r2SCAN+rVV10 gives the band of the antisymmetric C-H stretch of CH3 bonded to N (the lower in wavenumber of 2 such; 2 modes per cell) at the reacting site before the step O-H* + O-SiMe2(NMe2)* → (O)2SiMe2* + HNMe2 (earlier: SiMe2(NMe2)2 binds at O-H and loses NMe2 as HNMe2) on hydroxylated α-Al2O3(0001), with 15.3 bridging OH per nm² (1.4 nm² cell) (remark: such values missed their lab check in r2SCAN+rVV10) an ω<sub>harm</sub> (intensity-weighted mean) of 2987 cm⁻¹, an anharmonic wavenumber ν̃_anh (Morse approximation) of 2852 cm⁻¹ and a harmonic frequency of the deuterated isotopologue (D replacing H) of 2211 cm⁻¹.

DFT-r2SCAN predicts that zirconia (ZrO<sub>2</sub>) in P2<sub>1</sub>/c (baddeleyite-type, a < b < c setting, β = 99°, relaxed (pure) shear on the (110)[00-1] slip system) has a strain along the plane normal under 1.4% shear of 0.0 %, a strain along the plane normal under 3.5% shear of -0.1 %, a strain along the plane normal under 7% shear of -0.1 %, a strain along the plane normal under 8.8% shear of -0.2 %, a strain along the plane normal under 10.5% shear of -0.1 % and a strain along the plane normal under 11% shear of -0.1 %.

DFT-r2SCAN predicts that Zn-doped SiGe (F-43m, 3.7×10²⁰ cm⁻³, 1.56% of Ge sites substituted) (ordered alloy, periodically repeated neutral dopants, lattice constants fixed at the undoped r2SCAN values, no SOC) (remark: not checked against measurements) has a doping-induced shift of the lowest sublevel of the split valence band edge of -0.392 eV, a spectral weight of the lowest VBM-derived level of 18 %, a valence band edge shift due to doping (second split component from the bottom) of 0.173 eV and a weight of the second-lowest split VBM level in the spectral function of 81 %.

r2SCAN with HSE06 band edges gives nitrogen-site arsenic in Al<sub>7</sub>BN<sub>8</sub> in Cm (ordered alloy structure, 2a position with a local environment of 1 B and 3 Al, site–neighbour distances averaging 1.83 Å) (remark: a charge may not be stable; the host's gap may be too narrow) an ε(2+/+) − E<sub>v</sub> of 1.42 eV, an E<sub>c</sub> − ε(2+/+) of 3.66 eV, an ε(+/0) − E<sub>v</sub> of 1.44 eV and an E<sub>c</sub> − ε(+/0) of 3.65 eV.

RPBE//rev-vdW-DF2 predicts that NH<sub>3</sub>(ads) → NH<sub>2</sub>(ads) + H(ads) on TaSi<sub>2</sub>(10-12) (Si termination, N precoverage 7.9 nm⁻²) (surface cell area 1.53 nm²) (remark: the surface itself rearranges; the barrier may be too high, as the path starts above the reactants' lowest state; the layer rearranges into a higher form than its reference, and a lower one may exist; the search may have missed a lower arrangement of the layer; may include a further rebuilding of the surface) has a forward activation barrier from the adsorbed reactant of 1.37 eV and a reverse activation barrier from the separately adsorbed products of 2.19 eV.

LAK with a full core hole on r2SCAN geometries gives an O atom (neighbours Ga at 1.82 Å (which has 4 O), Zn at 1.98 Å (5 O), In at 2.08 Å (5 O)) in amorphous InGaZnO4 of low density (5.24 g/cm³) (defect-free, quenched sample 7, 1 eV broadening, energy scale calibrated to ZnO's measured peak) (remark: not checked against measurements; a learned potential made the glass) an O K-edge XAS peak cross-section (1st of 3 peaks) of 0.80 Mb, a σ<sub>abs</sub> at O K-edge peak 2 of 3 of 0.82 Mb and an absolute height of the 3rd of 3 oxygen K-edge absorption peaks of 0.53 Mb.

PW6B95-D3(BJ)//ωB97X-D3(BJ) gives the gas-phase ligand exchange SiH(N(CH3)2)3 + AlCl3 → SiHCl(N(CH3)2)2 + Al(N(CH3)2)Cl2 (remark: not checked against measurements) a H(products) − H(reactants) at 298 K of 5.5 kJ mol⁻¹.

HISS predicts that an As DB with one Al, one Ga and one In back bond near the Al<sub>2</sub>O<sub>3</sub>/As-terminated In<sub>0.5</sub>Ga<sub>0.5</sub>As(001) interface (1.0 Å into the In0.5Ga0.5As from interface 2, the lower As-terminated (001) face of In0.5Ga0.5As against Al2O3, total charge 0, reaction: As-H + NH3 → As-NH2 + H2) (remark: one path at one site in one model; an end point may not be fully relaxed; more than one step, with one saddle converged; not checked against measurements) has an E<sub>TS</sub> − [E(neutral passivated site) + E(NH<sub>3</sub>, gas)] of 2.56 eV.